Simulation summary

formula & case & functional & remark & result \\
\hline
Mg at the coincidence interface of Mo(110) with N-terminated WC-type TaN(0001) & one solute atom per 1.05 nm², matched at 15:14 surface cells, rotated by 0.4°, TaN strained by 1.4% and -0.7% & r2SCAN meta-GGA & not checked against measurements; an idealized interface, with no sites tried inside the TaN; the fracture surfaces are metastable & surface segregation energy E$_{seg}$^surf relative to substitution in bulk Mo, solute on the Mo fracture surface (negative if bound) -1.81 eV \\
Y segregated at the Σ5 (210)[001] symmetric tilt grain boundary in bcc Mo & one impurity atom per 0.89 nm² & r2SCAN meta-GGA & not checked against measurements & free-surface segregation energy, ΔE$_{seg}$^FS, relative to substitutional solute in bulk Mo, for the lowest-energy site on either fracture surface (negative = segregation favored) -3.61 eV \\